First-principles data

formula & system & theory & effective coordination number of Al & mean bond length of Al [Å] & effective coordination number of N & mean bond length of N [Å] & effective coordination number of P & mean bond length of P [Å] \\
\hline
rock salt AlN with P on 8.33% of the anion sites & no applied stress or strain, modeled with an Al48P4N44 cell & r²SCAN+rVV10 & 5.4 & 2.034 & 5.6 & 2.025 & 6.0 & 2.297 \\